DFT results

Q: What does DFT-r2SCAN give for the neutral O vacancy in SnGeO4 [P2_1/c, No. 14]?
A: The total magnetic moment change ΔM upon vacancy formation is 0.00 μB.

Task: estimate the rev-vdW-DF2 result for WS5 [Cmcm, No. 63].
Answer: density 4.67 g/cm3 and density of states at the Fermi level 0.49 per eV per atom

Task: estimate the DFT-r2SCAN result for MoTe7S8O32 [P1, No. 1] (remark: the magnetic order is undecided).
Answer: net magnetization 0.0 μB per atom

Q: What does DFT-r2SCAN give for La2Pd5Cu5 [Cmmm, No. 65]?
A: The density is 9.22 g/cm3, the E_compound − E_competing phases is 18 meV per atom, the cohesive energy per atom is 4.48 eV atom⁻¹ and the density of states at the Fermi level is 0.41 per eV per atom.

Task: estimate the r2SCAN+rVV10 result for AgBi11In20Se48 [P1].
Answer: heat of formation -0.5 eV atom⁻¹

Task: estimate the r2SCAN0 result for Sr4Ca11TiO16 [I4/mmm, No. 139] (remark: the magnetic order is undecided).
Answer: maximum local moment m_max 1.41 μB and saturation magnetic polarisation J_s 0.00 T

Task: estimate the DFT-r2SCAN result for Ba3Ge2O7 [I4/mmm, No. 139].
Answer: net magnetization 0.0 μB per atom

Q: What does r2SCAN with independent particles and G0W0's gap, at 589 nm give for MgSb2O6 [P4_2/mnm, No. 136] (gap: G0W0, wavelength: 589, thickness: 500)?
A: The n at 589 nm (for ħω < direct E_g) is 1.88 and the birefringence at 589 nm (if below the direct band gap) is 0.079.

Task: estimate the GW (G0W0@HSE06) result for MgHg2Te3 [Cc, No. 9] (start: HSE06).
Answer: computed band-gap energy 1.4 eV

Task: estimate the r2SCAN+rVV10 result for Cu2CdSiTe3S(001) [Cm, No. 8].
Answer: γ_surf 0.5 J/m^2

Task: estimate the DFT-r2SCAN result for RaNb8O14 [Pbam].
Answer: heat of formation -2.8 eV atom⁻¹

Task: estimate the DFT-r2SCAN result for Fe4Al3Si [P-1, No. 2].
Answer: maximum local moment m_max 2.61 μB, saturation magnetic polarisation J_s 0.00 T, absolute DOS spin polarization at E_F 0.00 % and energy change from FM to the most stable non-FM ordering -36 meV per magnetic atom

Q: What does DFT-r2SCAN give for MAX-phase Mo2GaC?
A: The crystal elongation from the Wulff construction is 1.38, the degree of flatness of the equilibrium particle shape is 1, the Wulff area fraction of the main facet family is 49 %, the average surface energy γ_avg of the Wulff particle is 1.953 J/m^2, the energy of formation for a particle 5 nanometres in size is 0.081 eV atom⁻¹ and the sphericity of the equilibrium crystal shape is 0.94.

Task: estimate the r2SCAN+U result for Bi2CuO4 [P4/ncc, No. 130].
Answer: computed lowest direct bandgap 1.93 eV and computed energy gap including spin-orbit interaction 1.77 eV
In experiments on Bi2CuO4 (P4/ncc), the band gap is 1.75 eV.

Task: estimate the r2SCAN+rVV10 result for Y2PdGe [Fm-3m, No. 225].
Answer: heat of formation -0.9 eV atom⁻¹

Q: What does r2SCAN+rVV10 give for Ta2SbO6F [Imma, No. 74]?
A: The net magnetization is 0.0 μB per atom.

Q: What does band alignment (HSE06, as a correction to r2SCAN) give for HfZr3O8(112) [I-42m, No. 121]?
A: The ΔE_c relative to GaAs (HSE06) is 1.55 eV, the HSE06 valence band offset (hole barrier) from GaAs is 2.96 eV and the limiting band-offset barrier for carriers from GaAs at the most stable face (HSE06) is 1.55 eV.

Q: What does r2SCAN+D4 give for SbTeSe4 [P2/m]?
A: The net magnetization is 0.0 μB per atom.

Task: estimate the r2SCAN+rVV10 result for HgIn4Te3 [P2/c].
Answer: crystal elongation from the Wulff construction 1.07, degree of flatness of the equilibrium particle shape 1.05, average surface energy γ_avg of the Wulff particle 0.38 J/m^2, energy of formation for a particle 5 nanometres in size -0.200 eV atom⁻¹ and sphericity of the equilibrium crystal shape 0.89

Q: What does DFT-r2SCAN give for ThGeSe(001) [I4/mmm, No. 139]?
A: The γ_surf is 0.4 J/m^2.

Q: What does DFT-PBEsol give for Zr9O2N4 [C2/m, No. 12]?
A: The density is 7.10 g/cm3, the E_compound − E_competing phases is 35 meV per atom and the density of states at the Fermi level is 0.46 per eV per atom.

Q: What does r2SCAN+rVV10 give for BaEr2Se4(100) [Pnma, No. 62] (remark: 4f levels left out)?
A: The E_vac − E_VBM is 4.6 eV.

Q: What does RPBE give for the (112) surface of CoIr3 [I4/mmm]?
A: The RPBE-calculated hydrogen adsorption energy ΔE_H* is -0.39 eV, the RPBE-calculated sulfur adsorption energy ΔE_S* is -1.918 eV and the RPBE adsorption energy difference E_ads(H) − E_ads(S) is 1.53 eV.

Q: What does DFT-PBEsol give for TaBe(111) [Cmcm, No. 63]?
A: The γ_surf is 3.0 J/m^2.